First-principles data

| Crystal | Case | Method | Remark | Result |
|---|---|---|---|---|
| otherwise hydrogen-covered silicon (001)-(2×1) surface | reaction SbH3(g) → SbH2* + H* (dissociative adsorption; SbH2 goes to the Ge atom and H to the Si atom) at the two atoms of one dimer (bare Si and bare Ge), 2.36 nm² supercell | ωB97M-V//r²SCAN+rVV10 | r2SCAN+rVV10 missed its lab check on barriers | activation barrier (from the adsorbed state) 0.51 eV; transition-state energy (relative to the separated reactants) -0.41 eV; reverse barrier 2.24 eV |
| amorphous Al2O3 with 7.2 OH per nm² | N atom (in C12H33HfN4; bonded to H, 2 C and Hf; donating an H bond to O) of reacted Hf(NEtMe)4 (turned into C12H33HfN4 (with H from the slab, on O)), coverage 0.45 per nm² | PBEsol ΔSCF on r²SCAN+rVV10 geometries | not checked against measurements; one small patch, and a learned potential made the glass; the surface is metastable, as it has a lower form; other products may be lower | core-level N 1s binding-energy shift (relative to N bonded to 2 C and Hf in gaseous Hf(NEtMe)4) 1.77 eV |